{"compound": "hexagonal Y₂Zn₆Ge₃ (101̄0)", "space_group": "P6̄2m, no. 189", "system": "film thickness 6.5 Å", "method": "GGA-PBEsol", "surface energy per unit area [J/m²]": 1.14}